Simulation summary

Calculations on orthorhombic Ca2Si with r²SCAN yield a shear modulus of 24 GPa and a Young's modulus of 60 GPa.

Calculations on Na3N (Pnma, orthorhombic) with r²SCAN yield a shear modulus of 15 GPa and a Young's modulus of 37 GPa.